Calculated properties

## Au (R-3m), (0001) surface, 14.3 Å film
DFT (r2SCAN) results
vacuum work function: 5.19 eV
experiment: Au (Fm-3m): work function = 5.31 eV (photoelectric)

## CuZrP2 (P4/nmm), (100) surface, 8.9 Å film
BLYP results
vacuum work function: 3.98 eV

## Co2Pd2Ni3 (Imm2), (110) surface, 10.4 Å film
DFT-LDA results
vacuum work function: 5.17 eV

## Bi3 Se3 Te1 (010) surface (P2_1/m), 6.1 Å thick film
hybrid DFT (HSE06) results
vacuum work function: 4.53 eV

## Cu5 In1 (10-10) surface (P-62m), 15.9 Å thick film
SG4 results
vacuum work function: 4.34 eV

## Ga2 In1 Sn1 (100) surface (P4/nmm), 4.9 Å thick film
TM results
vacuum work function: 4.31 eV

## Co1 Fe1 Ni1 Pt1 (100) surface (I-4m2), 5.5 Å thick film
DFT (r2SCAN) results
vacuum work function: 4.75 eV

## Ti5Au2Al (I4/mmm), (100) surface, 8.0 Å film
HSEsol results
vacuum work function: 4.09 eV

## Au5 In2 Sb2 (11-20) surface (P-3m1), 8.2 Å thick film
hybrid DFT (HSE06) results
remark: doubtful: the cells may differ in a second way, such as a distortion that only some of them made, so their differences needn't come from the stated change
vacuum work function: 4.28 eV

## Sc1 Si1 Ti1 (001) surface (P4/nmm), 21.5 Å thick film
optPBE-vdW results
vacuum work function: 3.39 eV

## Fe1 Rh2 Ti3 (101) surface (P4/mmm), 5.6 Å thick film
hybrid DFT (HSE06) results
vacuum work function: 3.49 eV

## Cr2 W1, slab cut parallel to the (001) plane, around 13 Å in thickness
DFT (PBEsol) results
vacuum work function: 3.88 eV

## ordered CoIn0.2Al0.8 (110) surface (P4/mmm), 8.0 Å thick film
DFT (r2SCAN) results
vacuum work function: 4.80 eV

## Co1 Ir2, slab cut parallel to the (110) plane, thickness ≈ 9 Å, indexed as {100} in the underlying cubic cell, Rh substituted for the outermost Co
DFT (PBEsol) results
vacuum work function: 5.49 eV

## Ag1 Ca1 Ge1 Ni1 (100) surface (P4/nmm), 3.9 Å thick film
DFT (r2SCAN) results
vacuum work function: 4.03 eV

## Sr2MgSn (Fm-3m), (110) surface, 17.0 Å film
rev-vdW-DF2 results
vacuum work function: 2.95 eV

## Al1 Cu4 (10-11) surface (P-3m1), 9.0 Å thick film
vdW-DF3-opt1 results
vacuum work function: 4.68 eV

## Mo2 Nb1 W3 (110) surface (Imma), 4.0 Å thick film
r2SCAN+SOC results
vacuum work function: 4.16 eV

## C1 Cr2 Si2 Y2 (100) surface (C2/m), 8.5 Å thick film
DFT (r2SCAN) results
vacuum work function: 3.72 eV

## Cu6 Pd1 Pt5 (001) surface (P2/m), 19.5 Å thick film
DFT (r2SCAN) results
vacuum work function: 5.28 eV

## Ga2 Sr1 Y1 Zn2 (11-20) surface (P-3m1), 6.7 Å thick film
DFT (r2SCAN) results
vacuum work function: 3.90 eV

## NiHfAs2, (001) film, about 13 Å thick (on the ordered crystal's own axes)
SCAN+rVV10 results
vacuum work function: 4.79 eV

## Al2 Ga1 La1 Pd1 (100) surface (Imm2), 8.6 Å thick film
BEEF-vdW results
vacuum work function: 4.01 eV

## Cu5 Pt1 Sc6 (010) surface (Cmmm), 20.5 Å thick film
WC results
vacuum work function: 2.87 eV